RbNaH2O2 (Pm) was studied in PBEsol (remark: without LO-TO splitting), where its highest-frequency Γ mode without LO–TO splitting equals 3717 1/cm.
cubic TaCo intermetallic (Pm-3m) was studied in PBE (remark: not the ground state), where its elastic stiffness c12 equals 165.2 GPa, its elastic stiffness c44 equals 81.10 GPa, its maximum spin magnetic moment on a single atom equals 1.473 μ_B and its ν_VRH equals 0.339.
Within PET-OMat-S+D3(BJ) (machine-learned potential), rhombohedral lead tin iodide (PbSnI6) (R3) is found to have a cell volume per atom of 40.9 Å^3/atom.
monoclinic Ge2SiSn (Pm) (biaxially strained by +1.5% in the (100) plane, cell otherwise fixed) was studied in GFN1-xTB (tight binding), where its E_strained − E_unstrained equals 5.196 meV/atom and its mean biaxial stress (tension positive) equals 2.076 GPa.
orthorhombic cadmium indium gallium sulfide (CdInGaS4) (P222) was studied in PBEsol (remark: doubtful), where its hole effective mass m_h* harmonically averaged over directions equals 0.424 m_0.
Within revPBE, tetragonal RuAl2 intermetallic (I4/mmm) (P = 12 GPa) is found to have a cell volume per atom of 13.4 Å^3/atom.
A two-dimensional structure of tungsten molybdenum sulfide (WMoS4) (uniaxial strain ε_yy = +1.5%, y in-plane and ⊥ shortest lattice vector) was studied in PBE, where its E_strained − E_unstrained equals 2.782 meV/atom and its uniaxial membrane stress (negative in compression) equals 1.934 N/m.
Within PBEsol, cubic Ir3Al intermetallic (Pm-3m) (remark: without LO-TO splitting) is found to have a highest-frequency Γ mode without LO–TO splitting of 272 1/cm.